Simulation summary

Task: estimate the DFT (r2SCAN) result for the 197Au nuclear gamma resonance (NGR) spectrum of AuCu3Pt in C2/c.
Answer: nuclear quadrupole splitting of Au -1.56 mm/s, V_zz at the Au nucleus -13.4 ×10²¹ V/m² and η_Q(Au) 0.79

Q: What does r2SCAN + SOC give for Ga4Co8Fe3Hf in R-3m?
A: The magnetocrystalline anisotropy energy per unit volume is 0.17 MJ/m³, the magnetocrystalline energy is 0.018 meV per magnetic atom, the anisotropy field B_a is 0.41 T, the dimensionless magnetic hardness (κ) is 0.45 and the upper bound on (BH)_max is 196 kJ/m³.

Task: estimate the r2SCAN + SOC result for TiMnS4 in P2/m.
Answer: m_orb(Mn) for M ∥ b 0.004 μB and orbital contribution to the Mn magnetic moment with spins oriented along [1 0 0.24] 0.003 μB

Q: What does DFT (r2SCAN) give for ZnBa3 in P4/mmm?
A: The V_zz at the Zn nucleus is 1.18 ×10²¹ V/m², the η_Q(Zn) is 0.00, the unsigned quadrupole coupling constant (QCC) of Zn is 3.50 MHz and the highest nuclear quadrupole resonance frequency of zinc is 1.05 MHz.

Task: estimate the DFT (r2SCAN) result for antiperovskite PdCo3N.
Answer: shear modulus μ 75.1 GPa, Young's modulus 201 GPa and universal anisotropy 0.61

Task: estimate the r2SCAN with HSE06 band edges result for interstitial Al in hexagonal BaAl2O4 in P63 (in the growth that favours it most) (remark: further charges may be stable).
Answer: E_f(q = +1, E_F = E_VBM) -1.00 eV

Q: What does HSE06 + SOC give for AuLaBaSe2S in Cmcm?
A: The thermopower S (undoped, T = 900 K) is -226 μV/K.

Q: What does DFT (r2SCAN) give for KVO6S in P212121?
A: The root-mean-square displacement of sulfur atoms along a at 298 K is 0.117 Å, the RMS atomic displacement (S, b axis, 298 K) is 0.107 Å, the S c-axis RMS displacement at 298 K is 0.103 Å, the root-mean-square displacement of oxygen atoms along a at 298 K is 0.140 Å, the RMS atomic displacement (O, b axis, 298 K) is 0.133 Å and the O c-axis RMS displacement at 298 K is 0.133 Å.

Task: estimate the DFT (r2SCAN) result for Co2CsSe3 in Cmcm.
Answer: Weiss temperature θ_W -331 K

Task: estimate the r2SCAN+rVV10 result for Nb(110) in contact with quartz-type SiO2(0001).
Answer: interfacial spacing d 3.37 Å

Task: estimate the DFT (r2SCAN) result for Tc2HgPbO8 in R-3m.
Answer: V_zz at the Hg nucleus -2.39 ×10²¹ V/m², η_Q(Hg) 0.00, unsigned quadrupole coupling constant (QCC) of Hg 22.4 MHz and highest nuclear quadrupole resonance frequency of mercury 11.2 MHz

Task: estimate the r2SCAN + SOC result for PtNi3Co in P21/m.
Answer: orbital contribution to the Co magnetic moment with spins oriented along [1 0 0.24] 0.078 μB, orbital contribution to the Pt magnetic moment with spins oriented along [1 0 0.24] 0.114 μB and m_orb(Pt) for M ∥ b 0.127 μB

Q: What does DFT (r2SCAN) give for SnIrRhLaP in P4/nmm?
A: The V_zz at the Ir nucleus is 2.45 ×10²¹ V/m², the η_Q(Ir) is 0.00, the unsigned quadrupole coupling constant (QCC) of Ir is 48.4 MHz and the highest nuclear quadrupole resonance frequency of iridium is 24.2 MHz.

Q: What does r2SCAN + SOC give for FeCo2Ge in P4/mmm?
A: The orbital moment of Fe for c-axis magnetisation is 0.049 μB and the Fe orbital magnetic moment (spin quantization axis along a) is 0.052 μB.

Task: estimate the r2SCAN+U+rVV10 result for IrMnCl6 in C2.
Answer: Fermi-level DOS including spin-orbit effects 0.19 per eV per atom

Q: What does DFT (r2SCAN) give for Ba2PdOsO6 in C2/m?
A: The unsigned quadrupole coupling constant (QCC) of Os is 693 MHz and the highest nuclear quadrupole resonance frequency of osmium is 347 MHz.